DFT results

formula & symmetry & functional & result \\
\hline
CaCuSbSe3 & P2_1/m & r2SCAN & elastic stiffness C11 58.6 GPa; elastic stiffness C12 27.6 GPa; elastic stiffness C13 39.9 GPa; elastic stiffness C22 106 GPa; elastic stiffness C23 26.3 GPa; elastic stiffness C33 72.1 GPa \\
SrAuF6 & P-1 & r2SCAN & elastic stiffness C44 33.3 GPa; elastic stiffness C55 26.0 GPa; elastic stiffness C66 35.3 GPa; elastic stiffness C14 10.7 GPa; elastic stiffness C15 -2.8 GPa; elastic stiffness C16 -3.3 GPa \\